Computed values

H_ad–Cr_W complex, free-standing 2H-phase WSe2 single layer
functional: r2SCAN+rVV10
remark: the same atoms are lower as another defect; not checked against measurements
binding energy E_b for neutral pair from neutral constituents (positive if bound): 1.00 eV

W on Mo's site beside O on S's site in free-standing monolayer 2H-MoS2
functional: r2SCAN+rVV10
remark: not checked against measurements
binding energy E_b for neutral pair from neutral constituents (positive if bound): 0.06 eV